Simulation summary

At the rev-vdW-DF2 level, AlF3 on the Al/Ni-terminated (110) surface of NiAl shows a shortest Al-Ni distance (adsorbate Al, surface Ni) of 2.33 Å, a shortest bond from adsorbate Al to surface Al of 2.87 Å, a shortest F-Al distance (adsorbate F, surface Al) of 1.92 Å and a longest Al–F bond in the adsorbed species of 1.81 Å.
According to rev-vdW-DF2, Al(dmap) adsorbed on Ni(111) (dmap: 1-dimethylamino-2-propoxide) has a shortest Al-Ni distance (adsorbate Al, surface Ni) of 2.37 Å, a longest C–C bond in the adsorbed species of 1.53 Å, an adsorbate Al–O bond length of 1.75 Å, an adsorbate C–O bond length of 1.41 Å, an adsorbate Al–N bond length of 2.11 Å and a longest C–N bond in the adsorbed species of 1.49 Å.